Simulation summary

r2SCAN+U gives the (110) surface of K2Fe(SO4)F3 in Pbcn (a half layer of O termination above K) a surface energy σ of 0.26 J m⁻².
DFT (r2SCAN) predicts that the (100) surface of Ba3Al4O9 in P-1 (BaO termination above Ba) has a surface energy σ of 0.73 J m⁻².
r2SCAN+rVV10 predicts that the (11-20) surface of SnGe3Te4 in R3m (a half layer of Ge2Te2 termination above SnGeTe2) has a surface energy σ of 0.42 J m⁻².
DFT (r2SCAN) gives the (103) surface of YFe2B2 in I4/mmm (Fe termination above B) a surface energy σ of 2.00 J m⁻².